{"compound": "rock salt TiC", "space_group": "Fm-3m", "system": "Cl_C center", "method": "PBEsol", "remark": "not checked against measurements", "defect relaxation volume [Å^3]": 9.8, "slope of the defect formation energy versus biaxial strain in the (001) plane (tensile positive) [meV/%]": -254, "dE_f/dε (uniaxial stress ∥ [100], tensile ε > 0) [meV/%]": -104}
{"compound": "α-Al2O3", "system": "Si_i center, most stable configuration on the diffusion path", "method": "HSE06", "remark": "depends on the cell's size; a rival form or path lies close; not checked against measurements", "Ω_rel for q = +4 with E_F at the valence-band maximum [Å^3]": 15.3, "relaxation volume in charge state +4 with the Fermi level at the conduction band minimum [Å^3]": 48.2}
{"compound": "baddeleyite-type HfO2", "system": "N_O–Li_i center, ground-state configuration in each charge state", "method": "DD-r²SCAN", "remark": "the pair may not be bound; not checked against measurements", "Ω_rel for q = +2 with E_F at the valence-band maximum [Å^3]": 5.5, "relaxation volume in charge state +2 with the Fermi level at the conduction band minimum [Å^3]": 8.0, "rate of change of the formation energy with equibiaxial tensile strain in (001), charge +2, Fermi level at the top of the valence band [meV/%]": -64, "strain coefficient of the formation energy for uniaxial stress along [100], tension positive, charge state q = +2, E_F = VBM [meV/%]": 10}
{"compound": "NiSi2", "space_group": "Fm-3m", "system": "H_i center", "method": "r²SCAN", "remark": "the real crystal may never be dilute in its defects; another form may be the real one", "relaxation volume V_rel calculated with a supercell of 192 lattice sites [Å^3]": -0.6, "distance from the point-defect atom to the closest silicon atom [Å]": 2.28, "Bader net charge of the hydrogen atom forming the defect [e]": -0.44}
{"compound": "β-Si3N4", "system": "V_N–V_Si center, ground-state configuration in each charge state", "method": "HSE06", "remark": "not checked against measurements", "Ω_rel for q = -3 with E_F at the valence-band maximum [Å^3]": -1.3, "relaxation volume in charge state -3 with the Fermi level at the conduction band minimum [Å^3]": -7.9, "rate of change of the formation energy with equibiaxial tensile strain in (001), charge -3, Fermi level at the top of the valence band [meV/%]": 146, "minimum ∂E_form/∂ε over orientations, uniaxial tension along [100] with lateral relaxation, charge state -3, Fermi level at E_v [meV/%]": -46, "max. dE_f/dε over orientations (uniaxial stress ∥ [100], tensile ε > 0, q = -3, E_F = E_VBM) [meV/%]": 98}
{"compound": "anatase TiO2", "system": "N_O–N_O center, ground-state configuration in each charge state", "method": "DD-r²SCAN", "remark": "the pair may not be bound; not checked against measurements", "Ω_rel for q = -2 with E_F at the valence-band maximum [Å^3]": 3.8, "relaxation volume in charge state -2 with the Fermi level at the conduction band minimum [Å^3]": 4.3, "rate of change of the formation energy with equibiaxial tensile strain in (001), charge -2, Fermi level at the top of the valence band [meV/%]": -179, "strain coefficient of the formation energy for uniaxial stress along [100], tension positive, charge state q = -2, E_F = VBM [meV/%]": -72}
{"compound": "wurtzite AlN", "system": "Ge_Al–H_i center, ground-state configuration in each charge state", "method": "r²SCAN", "remark": "the pair may not be bound; not checked against measurements", "Ω_rel for q = -2 with E_F at the valence-band maximum [Å^3]": 13.9, "relaxation volume in charge state -2 with the Fermi level at the conduction band minimum [Å^3]": 0.4, "rate of change of the formation energy with equibiaxial tensile strain in (001), charge -2, Fermi level at the top of the valence band [meV/%]": -347, "minimum ∂E_form/∂ε over orientations, uniaxial tension along [100] with lateral relaxation, charge state -2, Fermi level at E_v [meV/%]": -131, "max. dE_f/dε over orientations (uniaxial stress ∥ [100], tensile ε > 0, q = -2, E_F = E_VBM) [meV/%]": -110}
{"compound": "c-BN", "system": "C_B–V_B center, ground-state configuration in each charge state", "method": "r²SCAN", "remark": "not checked against measurements", "Ω_rel for q = -1 with E_F at the valence-band maximum [Å^3]": 0.3, "relaxation volume in charge state -1 with the Fermi level at the conduction band minimum [Å^3]": -0.2, "lower bound over defect orientations of the formation energy change per unit tensile biaxial strain in the (001) plane, charge -1, Fermi level at VBM [meV/%]": -72, "upper bound over defect orientations of the formation energy change per unit tensile biaxial strain in the (001) plane, charge -1, Fermi level at VBM [meV/%]": 17, "minimum ∂E_form/∂ε over orientations, uniaxial tension along [110] with lateral relaxation, charge state -1, Fermi level at E_v [meV/%]": -38, "max. dE_f/dε over orientations (uniaxial stress ∥ [110], tensile ε > 0, q = -1, E_F = E_VBM) [meV/%]": 38}
{"compound": "diamond cubic Si", "space_group": "Fd-3m", "system": "interstitial Mo, in the lowest form on its migration path", "method": "PBEsol", "remark": "the same calculation in r2SCAN missed its lab check", "defect relaxation volume for q = 0 [Å^3]": 1.2}
{"compound": "CuAl2", "space_group": "I4/mcm", "system": "Cl_i diffusion, highest saddle point for 3D diffusion, Cl coordinated by 2 Al and 2 Cu, host Al displaced from lattice sites", "method": "r²SCAN", "remark": "rough, from a coarse k-mesh", "defect relaxation volume [Å^3]": 29.8}
{"compound": "wurtzite ZnO", "space_group": "P63mc", "system": "Zn_i center, ground-state configuration in each charge state", "method": "DD-r²SCAN", "remark": "not checked against measurements", "Ω_rel for q = +2 with E_F at the valence-band maximum [Å^3]": 13.0, "relaxation volume in charge state +2 with the Fermi level at the conduction band minimum [Å^3]": 17.9, "rate of change of the formation energy with equibiaxial tensile strain in (001), charge +2, Fermi level at the top of the valence band [meV/%]": -189, "strain coefficient of the formation energy for uniaxial stress along [100], tension positive, charge state q = +2, E_F = VBM [meV/%]": -52}
{"compound": "PtAl2", "space_group": "Fm-3m", "system": "V_Pt center", "method": "r²SCAN", "relaxation volume V_rel calculated with a supercell of 96 lattice sites [Å^3]": -3.8}
{"compound": "Rh", "space_group": "Fm-3m", "system": "Ar trapped at a vacancy, Ar next to 12 Rh", "method": "r²SCAN", "remark": "rough, from a coarse k-mesh", "defect relaxation volume [Å^3]": 7.8}
{"compound": "Cu", "space_group": "Fm-3m", "system": "H trapped at a vacancy, H next to 5 Cu", "method": "r²SCAN", "remark": "rough, from a coarse k-mesh", "defect relaxation volume [Å^3]": -1.2}
{"compound": "zinc blende SiGe", "space_group": "F-43m", "system": "B_Ge–V_Si center, ordered alloy, ground-state structure in each charge state", "method": "r²SCAN", "remark": "not checked against measurements", "Ω_rel for q = +1 with E_F at the valence-band maximum [Å^3]": -19.2, "relaxation volume in charge state +1 with the Fermi level at the conduction band minimum [Å^3]": -22.0, "rate of change of the formation energy with equibiaxial tensile strain in (001), charge +1, Fermi level at the top of the valence band [meV/%]": 131, "minimum ∂E_form/∂ε over orientations, uniaxial tension along [110] with lateral relaxation, charge state +1, Fermi level at E_v [meV/%]": 15, "max. dE_f/dε over orientations (uniaxial stress ∥ [110], tensile ε > 0, q = +1, E_F = E_VBM) [meV/%]": 112}
{"compound": "CuAl", "space_group": "C2/m", "system": "Cu_Al center, 4i Wyckoff site of Al, closest atom Cu at a distance of 2.43 Å, unit cell with β = 125°", "method": "r²SCAN", "relaxation volume V_rel calculated with a supercell of 240 lattice sites [Å^3]": -3.0, "distance from the point-defect atom to the closest copper atom [Å]": 2.46, "Cu defect-atom offset from the site center, Δr [Å]": 0.08, "Bader net charge of the copper atom forming the defect [e]": -0.26}
{"compound": "wurtzite GaN", "system": "P_N–F_i center, ground-state configuration in each charge state", "method": "r²SCAN", "remark": "not checked against measurements", "Ω_rel for q = -1 with E_F at the valence-band maximum [Å^3]": 22.4, "relaxation volume in charge state -1 with the Fermi level at the conduction band minimum [Å^3]": 16.6, "rate of change of the formation energy with equibiaxial tensile strain in (001), charge -1, Fermi level at the top of the valence band [meV/%]": -374, "minimum ∂E_form/∂ε over orientations, uniaxial tension along [100] with lateral relaxation, charge state -1, Fermi level at E_v [meV/%]": -133, "max. dE_f/dε over orientations (uniaxial stress ∥ [100], tensile ε > 0, q = -1, E_F = E_VBM) [meV/%]": -112}
{"compound": "rutile SnO2", "system": "Ti_Sn center, ground-state configuration in each charge state", "method": "DD-r²SCAN", "remark": "not checked against measurements", "defect relaxation volume for q = 0 [Å^3]": -4.8, "formation energy sensitivity to equibiaxial tensile strain in the (001) plane for the defect with charge 0, ∂E_form/∂ε [meV/%]": 57, "formation energy change per unit tensile strain under [100] uniaxial stress, defect charge 0 [meV/%]": 11}
{"compound": "NiSi", "space_group": "Pnma", "system": "V_Si–S complex, S with 6 Ni and 2 Si neighbors", "method": "r²SCAN", "remark": "rough, from a coarse k-mesh", "defect relaxation volume [Å^3]": 2.1}
{"compound": "cubic Sc2O3", "space_group": "Ia-3", "system": "Na_i center, most stable configuration on the diffusion path", "method": "r²SCAN", "remark": "not checked against measurements", "Ω_rel for q = +1 with E_F at the valence-band maximum [Å^3]": 7.2, "relaxation volume in charge state +1 with the Fermi level at the conduction band minimum [Å^3]": 8.6}
{"compound": "monoclinic ZrO2", "system": "Co_Zr center, ground-state configuration in each charge state", "method": "DD-r²SCAN", "remark": "not checked against measurements", "Ω_rel for q = -2 with E_F at the valence-band maximum [Å^3]": 2.9, "relaxation volume in charge state -2 with the Fermi level at the conduction band minimum [Å^3]": 2.2}
{"compound": "Mo", "space_group": "Im-3m", "system": "S_i center, ground-state configuration, S adjacent to 6 Mo", "method": "r²SCAN", "remark": "rough, from a coarse k-mesh", "defect relaxation volume [Å^3]": 18.4}
{"compound": "LuSi", "space_group": "Cmcm", "system": "C_i center", "method": "r²SCAN", "relaxation volume V_rel calculated with a supercell of 192 lattice sites [Å^3]": 6.0, "distance from the point-defect atom to the closest silicon atom [Å]": 2.03, "Bader net charge of the carbon atom forming the defect [e]": -2.26}
{"compound": "hexagonal La2O3", "system": "Hf_La center, ground-state configuration in each charge state", "method": "HSE06", "remark": "not checked against measurements", "Ω_rel for q = +1 with E_F at the valence-band maximum [Å^3]": -0.4, "relaxation volume in charge state +1 with the Fermi level at the conduction band minimum [Å^3]": 0.5, "rate of change of the formation energy with equibiaxial tensile strain in (001), charge +1, Fermi level at the top of the valence band [meV/%]": 143, "minimum ∂E_form/∂ε over orientations, uniaxial tension along [100] with lateral relaxation, charge state +1, Fermi level at E_v [meV/%]": 20, "max. dE_f/dε over orientations (uniaxial stress ∥ [100], tensile ε > 0, q = +1, E_F = E_VBM) [meV/%]": 26}